First-principles data

Calculations on Ta4TiRu7 (P3m1) with DFT-r2SCAN (remark: doubtful: the cell and its end members may not have kept one structure) yield an energy of mixing from Ti5Ru7 and Ta5Ru7 in the P-3m1 structure of 9.201 meV/atom. Calculations on Ta2Ti3Ru7 (P3m1) with MS0 (remark: doubtful: it includes the strain energy of another functional's geometry) yield an energy of mixing from Ti5Ru7 and Ta5Ru7 in the P-3m1 structure of -4.082 meV/atom.